Compound & Symmetry & Method & Result \\
\hline
tetragonal CuMg$_{30}$ZnO$_{32}$ & P4/mmm & r2SCAN shifted to the HSE06 gap & refractive index at 589 nm (across c) 1.67; refractive index at 589 nm (along c) 1.65 \\
rhombohedral K$_{2}$Ti(IO$_{3}$)$_{6}$ & R$\bar{3}$ & r2SCAN shifted to the HSE06 gap & refractive index at 589 nm (across c) 2.09; refractive index at 589 nm (along c) 2.13 \\
monoclinic AgRuO$_{4}$F & C2/m & r2SCAN shifted to the HSE06 gap & refractive index at 589 nm (nearly perpendicular to the bc plane) 2.26; refractive index at 589 nm (at 8° from c) 2.89; refractive index at 589 nm (along b) 3.51 \\
monoclinic AgPdP$_{2}$O$_{7}$ & C2 & r2SCAN shifted to the HSE06 gap & refractive index at 589 nm (at 42° from c) 1.92; refractive index at 589 nm (along b) 2.07; refractive index at 589 nm (at 27° from a) 2.04 \\
V2O3F & Amm2 & r2SCAN+U shifted to the HSE06 gap & refractive index at 589 nm (along a) 3.37; refractive index at 589 nm (along b) 3.63; refractive index at 589 nm (along c) 3.07 \\
orthorhombic Mg(NO$_{3}$)$_{2}$ (magnesium nitrate) & Pca2$_{1}$ & r2SCAN shifted to the HSE06 gap & refractive index at 589 nm (along a) 1.65; refractive index at 589 nm (along b) 1.66; refractive index at 589 nm (along c) 1.63 \\
orthorhombic SrCaMgSbAs & Cmc2$_{1}$ & r2SCAN+rVV10 shifted to the HSE06 gap & refractive index at 589 nm (along a) 3.46; refractive index at 589 nm (along b) 3.60; refractive index at 589 nm (along c) 3.56 \\
Ba4Mn3PuO12 & C2/m & r2SCAN+U shifted to the HSE06 gap & refractive index at 589 nm (nearly perpendicular to the bc plane) 2.25; refractive index at 589 nm (along b) 2.46; refractive index at 589 nm (at 6° from c) 2.52 \\
tetragonal Cs$_{2}$SnI$_{4}$ & I4/mmm & r2SCAN+rVV10 shifted to the HSE06 gap & refractive index at 589 nm (across c) 2.54; refractive index at 589 nm (along c) 2.21 \\
EuInBr3 & Cmcm & r2SCAN+rVV10 shifted to the HSE06 gap & refractive index at 589 nm (along a) 2.08; refractive index at 589 nm (along b) 2.02; refractive index at 589 nm (along c) 2.01 \\
Sc2CrHfS6 & R3 & r2SCAN shifted to the HSE06 gap & refractive index at 589 nm (across c) 2.65; refractive index at 589 nm (along c) 2.37 \\
Cs2CaThS4 & P2/m & r2SCAN+rVV10 shifted to the HSE06 gap & refractive index at 589 nm (at 41° from c) 2.16; refractive index at 589 nm (along b) 2.23; refractive index at 589 nm (at 24° from a) 2.24 \\
rhombohedral LiTl$_{4}$I$_{5}$ & R$\bar{3}$m & r2SCAN shifted to the HSE06 gap + spin-orbit coupling & refractive index at 589 nm (across c) 2.64; refractive index at 589 nm (along c) 2.82 \\
rhombohedral Tb$_{7}$CoI$_{12}$ & R$\bar{3}$ & r2SCAN+rVV10 shifted to the HSE06 gap & refractive index at 589 nm (across c) 1.99; refractive index at 589 nm (along c) 2.44 \\
UTl₂Cl₄F₂ & C2/m & r2SCAN+rVV10 shifted to the HSE06 gap & refractive index at 589 nm (at 46° from c) 1.81; refractive index at 589 nm (at 13° from b) 1.89; refractive index at 589 nm (at 40° from a) 1.90 \\
SrTbCuS3 & Cmcm & r2SCAN shifted to the HSE06 gap & refractive index at 589 nm (along a) 2.60; refractive index at 589 nm (along b) 2.50; refractive index at 589 nm (along c) 2.59 \\